Simulation summary

PBEsol run on wurtzite gallium nitride, (0001)-plane biaxial strain: -2.25% finished: out-of-plane strain ε_⊥ for the (0001) orientation = 1.093 %
PBEsol run on GeSiC2 in R3m, +0.8% biaxial strain in the (0001) plane finished: out-of-plane strain ε_⊥ for the (0001) orientation = -0.143 %
PBEsol run on rhombohedral potassium niobate in R3m, (0001)-plane biaxial strain: -2.25% finished: out-of-plane strain ε_⊥ for the (0001) orientation = 1.566 %
PBEsol run on AlYN2 in P3m1, (0001)-plane biaxial strain: +2% finished: out-of-plane strain ε_⊥ for the (0001) orientation = -2.355 %
PBEsol run on hexagonal tungsten carbide, (0001)-plane biaxial strain: +1% finished: out-of-plane strain ε_⊥ for the (0001) orientation = -0.355 %
PBEsol run on BeCdSSe in P3m1, -2.4% biaxial strain in the (0001) plane finished: out-of-plane strain ε_⊥ for the (0001) orientation = 1.281 %
PBEsol run on zinc germanium nitride in R-3m, (0001)-plane biaxial strain: -2.4% finished: out-of-plane strain ε_⊥ for the (0001) orientation = 1.083 %
PBEsol run on AlInP2 in P3m1, (0001)-plane biaxial strain: -0.8% finished: out-of-plane strain ε_⊥ for the (0001) orientation = 0.432 %
PBEsol run on GaInScN3 in P3m1, (0001)-plane biaxial strain: +0.75% (remark: doubtful) finished: out-of-plane strain ε_⊥ for the (0001) orientation = -0.382 %
r²SCAN run on SrHgO2 in R-3m, -0.75% biaxial strain in the (0001) plane finished: out-of-plane strain ε_⊥ for the (0001) orientation = 0.401 %
PBE+D3(BJ) run on CdCl2 in R-3m, +2.4% biaxial strain in the (0001) plane finished: out-of-plane strain ε_⊥ for the (0001) orientation = -2.415 %
r²SCAN run on Zn2SrSb2 in P-3m1, (0001)-plane biaxial strain: +4.5% finished: out-of-plane strain ε_⊥ for the (0001) orientation = -3.125 %
PBEsol run on GaBP2 in P3m1, (0001)-plane biaxial strain: +1% finished: out-of-plane strain ε_⊥ for the (0001) orientation = -0.265 %
PBEsol run on GaBNP in P3m1, (0001)-plane biaxial strain: +1.5% finished: out-of-plane strain ε_⊥ for the (0001) orientation = -0.325 %
PBEsol run on hcp silver, (0001)-plane biaxial strain: +1% finished: out-of-plane strain ε_⊥ for the (0001) orientation = -0.831 %
PBEsol run on wurtzite zinc oxide in P63mc, (0001)-plane biaxial strain: -0.75% finished: out-of-plane strain ε_⊥ for the (0001) orientation = 0.758 %
PBEsol run on GaSrGeH in P3m1, (0001)-plane biaxial strain: +0.5% finished: out-of-plane strain ε_⊥ for the (0001) orientation = -0.329 %
PBEsol run on Ti2AlC MAX phase in P63/mmc, +2% biaxial strain in the (0001) plane finished: out-of-plane strain ε_⊥ for the (0001) orientation = -0.884 %
PBEsol run on wurtzite zinc sulphide, (0001)-plane biaxial strain: +1.6% finished: out-of-plane strain ε_⊥ for the (0001) orientation = -0.977 %
rev-vdW-DF2 run on C in R-3m, -2% biaxial strain in the (0001) plane finished: out-of-plane strain ε_⊥ for the (0001) orientation = -0.525 %
PBEsol run on MgMoN2 in P63/mmc, +1% biaxial strain in the (0001) plane finished: out-of-plane strain ε_⊥ for the (0001) orientation = -0.340 %
PBEsol run on GaBPSb in P3m1, (0001)-plane biaxial strain: +2% finished: out-of-plane strain ε_⊥ for the (0001) orientation = -0.419 %
PBEsol run on AlGa2N3 in P3m1, (0001)-plane biaxial strain: -1% finished: out-of-plane strain ε_⊥ for the (0001) orientation = 0.425 %
PBEsol run on CoPtO2 in R-3m, (0001)-plane biaxial strain: +1.5% finished: out-of-plane strain ε_⊥ for the (0001) orientation = -0.767 %